Simulation summary

We ran HSE06 on r2SCAN geometries on a Ga atom (bonded to 4 O; 3.14 Å from the defect) at interstitial H (charge -1; as H on metal; nearest metals In at 1.8 Å, Ga at 2.2 Å, Zn at 2.6 Å, Zn at 2.7 Å and Ga at 2.9 Å) in amorphous In-Ga-Zn oxide (In:Ga:Zn = 5:1:6) (remark: such values missed their lab check; a learned potential made the glass; usually not the lowest form at this charge; the sign means little, as η is near 1) and found that its quadrupole coupling C_Q of ⁷¹Ga is 23.5 MHz. We ran HSE06 on r2SCAN geometries on an H atom (neighbours Ga at 1.61 Å (which has 3 O), Zn at 2.08 Å (4 O); nearest O at 2.59 and 2.67 Å) at an O vacancy holding one H (charge +1; as H on metal; the missing O was bonded to 2 Ga and 2 Zn; nearest metals Zn at 1.8 Å, Ga at 1.9 Å, Ga at 2.4 Å, Zn at 2.4 Å and Ga at 3.5 Å) in amorphous mixed oxide of indium, gallium and zinc in the atomic proportions 1:3:6 (remark: such values missed their lab check, which had only other elements; a learned potential made the glass) and found that its quadrupole coupling C_Q of ²H is 0.067 MHz and its field-gradient asymmetry η is 0.17. We ran PBE0-D3(BJ)/SMD//B3LYP-D4 on the aqueous cleavage of the In-O bond of In(OH)2(H2O)-OSi(OH)3 (a cluster model of a silicate of In) by H3PO4 (3 further explicit waters, etchant at 1 mol/L, a path on which the metal first binds the new group) (remark: this method missed its lab check; includes the metal's uptake of water; the metal may hold too few waters; forms with a further bridge, which can be much lower, were left out) and found that its Gibbs energy of the reactant complex relative to the separated reactants (25 °C) is -58.6 kJ/mol, its Gibbs energy of the first transition state relative to the separated reactants (In-O forms, 25 °C) is -37.4 kJ/mol, its Gibbs energy of the first intermediate relative to the separated reactants (with the bond whole and a new group other than water on the metal, 25 °C) is -86.9 kJ/mol, its Gibbs energy of the second transition state relative to the separated reactants (2 H transfers, 25 °C) is -64.8 kJ/mol, its Gibbs energy of the second intermediate relative to the separated reactants (with the bond whole and a new group other than water on the metal, 25 °C) is -75.5 kJ/mol and its Gibbs energy of the third transition state relative to the separated reactants (In-O breaks, 25 °C) is -34.0 kJ/mol. We ran rev-vdW-DF2 on a bilayer of GaSe-type Ga2SSe (S-Ga-Ga-Se from the bottom) on SnS2 in AbC CaaC stacking (atomic planes listed from the bottom, A/B/C for anions, layers strained to share one in-plane unit cell) (remark: not checked against measurements) and found that its electrostatic potential step (vacuum above minus below) is 289.3 mV. We ran rev-vdW-DF2 on cyclo[C(CH2)CCHCHCH] ring on Al-terminated D0₂₃-structured ZrAl3(110) (remark: this method missed its lab check) and found that its formation energy (against CH4(g) and H2(g)) is 6.50 eV. We ran B3LYP-D4/C-PCM on the first intermediate in the aqueous cleavage of the Si-Si bond of SiF2-Si on an edge of a ten-atom cage cut from silicon and capped with H, as on a (100) face (a cluster model of silicon) by HF with H3O⁺ (3 further explicit waters, etchant at 1 mol/L, its parts already together, associative path; at this point: adduct) and found that its Si-Si distance (bond to the leaving group) is 2.358 Å. We ran ωB97M-V/SMD//B3LYP-D4 on Si–N bond scission by NH4⁺/HF2⁻ in water for the Si(NH2)3-N(SiH3)2 cluster model of silicon nitride (1 M pre-complexed etchant, +3 explicit H2O, associative route) (remark: this method missed its lab check; probably overstates the barrier, as another protonated group would leave first; a lower path may exist; ωB97M-V's Si-N barriers are far below those from measured etch rates) and found that its log10 of the Eyring rate per bond in s⁻¹ (25 °C, 1 mol/L of preassociated etchant) is -4.9. We ran r2SCAN on substitutional Be on the Nb site (BeNb) in NNb2 (P-31m, No. 162) and found that its Bader charge of Be is 1.10 e, its magnetic moment of Be is 0 μB, its relaxation volume is -3.3 Å³ and its shortest Be-N distance is 1.73 Å. When the wet-etch step in which aqueous F⁻ breaks the Si-O bond of the SiO2 cluster model SiF3-OSi(OH)3 (no additional explicit H2O molecules, 1 mol/L etchant, associative route) is calculated with r2SCAN-D4/SMD//B3LYP-D4 (remark: this method missed its lab check; no saddle was found, so a constrained structure stands in for it; in ωB97M-V/SMD it lies below a neighboring minimum, so is no barrier from that side; with so few waters the separated reactants lie too high, so the etchant seems too reactive), the Gibbs energy of the second transition state relative to the separated reactants (Si-O breaks, 25 °C) is 17.6 kJ/mol. When substitutional Cl on the S site (ClS) in tungstenite (S2W) (P63/mmc, No. 194) (net magnetization 0 μB (q = +1), 1 μB (q = 0)) is calculated with r2SCAN, the mass-weighted displacement ΔQ between the charge states (+1/0) is 1.98 amu^½ Å and the largest displacement of an atom between the charge states (+1/0) is 0.19 Å. When the ligand transfer F* + SiCl3(CH3) → Cl* + SiFCl2(CH3), which hands Cl to a top In atom (originally bonded to 6 F) on InF3(01-12) (1.17 nm² slab cell) is calculated with r2SCAN+rVV10 (remark: this method missed its lab check on barriers; a more strongly bound state lies off this path), the overall barrier (largest rise from any state to a later one, desorption included) is 0.35 eV. We ran r2SCAN on ZrO2:(Y,V) in the polar Pca2₁ phase, on 9.38% and 9.38% of cation sites respectively (fully relaxed, one Zr26Y3V3O64 SQS, uniform shift-across (SA) switching path through Pbcm, O passing through the cation planes) (remark: not checked against measurements; the polar phase is strongly distorted) and found that its switching barrier is 117.4 meV per formula unit, its energy of the reversed state relative to the start, with the dopants left in place is 9.9 meV per formula unit and its spontaneous polarization (half the charge switched along c) is 84.2 μC/cm².